When AgPdSnSe4 (Imma) is calculated with DFT (r2SCAN), the R(450 nm) is 33 %, the R(550 nm) is 34 %, the R(633 nm) is 36 % and the R(650 nm) is 37 %.

When Pd8PtAl2 (C2/m) is calculated with DFT (r2SCAN), the R(450 nm) is 57 %, the R(550 nm) is 62 %, the R(633 nm) is 65 % and the R(650 nm) is 66 %.

When trigonal CoGa2Se4 (No. 164) is calculated with r²SCAN+rVV10, the R(450 nm) is 29 %, the R(550 nm) is 30 %, the R(633 nm) is 27 % and the R(650 nm) is 26 %.

We ran DFT (r2SCAN) on tetragonal AlFe2Si (No. 123) and found that its R(450 nm) is 44 %, its R(550 nm) is 49 %, its R(633 nm) is 45 % and its R(650 nm) is 44 %.